Simulation summary

[r2SCAN] GaLiK2As2 (space group Cmce): G-modulus = 20 GPa, elastic modulus (E) = 48 GPa
[r2SCAN] FeMn (space group Pm-3m): theoretical band gap E_g = 0.00 eV
[HSEsol] ordered Mg0.25Hg0.75Te (space group P-43m): net spin moment = 0.00 μ_B/atom
[PBEsol] TaHfN(110) slab (space group P4/nmm): surface energy σ = 2.14 J m⁻²
[Boltzmann equation in r2SCAN+U] Cu2CaBaO4 (space group P4/mmm): coherence fraction κ_C/κ_L at room temperature (r2SCAN+U, BTE) = 5.29 %, r2SCAN+U BTE mode-averaged phonon linewidth normalized by frequency at room temperature = 2.92 %
[r2SCAN+rVV10] La5N4Cl(31-2) slab (space group C2/m): work function φ = 1.85 eV
[HSE06] MnCaF6 (space group R-3) (remark: relaxed again to an a axis 7% longer than its try's): highest zone-centre vibrational wavenumber from HSE06, excluding the LO shift = 653 cm^-1, HSE06 integrated intensity of the strongest infrared band = 1422 km/mol per formula unit, volume-normalized sum of all IR mode intensities calculated with HSE06 = 23.62 km/mol per Å³, HSE06 IR intensity ratio I_max/ΣI = 48 %, HSE06 frequency of the most intense IR mode = 601 cm^-1
[r2SCAN] Cu2CaO2(001) slab (space group P4_12_12): surface energy σ = 0.98 J m⁻²
[r2SCAN] Er2Na2B2SeO10 (space group P2_1/c): G-modulus = 53 GPa, elastic modulus (E) = 140 GPa
[r2SCANh] Sn2CdBeP4 (space group I-4): theoretical direct gap E_g^dir = 1.71 eV, theoretical energy gap including spin-orbit interaction = 1.65 eV, volumetric mass density = 4.47 g/cm3, energy relative to competing phases = 29 meV atom⁻¹
[HSE06 with spin-orbit coupling where it matters, at 300 K] SnIn2ZnP4 (space group I-42m): n-type DOS effective mass m_d* at the HSE06 level = 0.10 m₀
[r2SCAN-L] LaPbCsF6 (space group Imm2), element: F: derivative of the ¹⁹F shielding constant σ with respect to volumetric strain = 1.43 ppm per %, largest span Ω of the ¹⁹F magnetic shielding tensor = 171 ppm
[r2SCAN+rVV10] CuAlSeS (space group Cc): atomic volume = 19.7 Å3/atom
[HSE06] CrNdSrO4 (space group I4mm): birefringence at 193 nm from the HSE06 band structure = 0.314, HSE06 refractive index at 193 nm = 2.78
[HSE06] GaAlAsP (space group I212121), temperature: 300: lattice thermal conductivity along the c axis at room temperature (BTE, HSE06) = 29.78 W m⁻¹ K⁻¹
[r2SCAN] Ti2CuSi4 (space group Cmcm), (151) surface: surface energy σ = 1.82 J m⁻²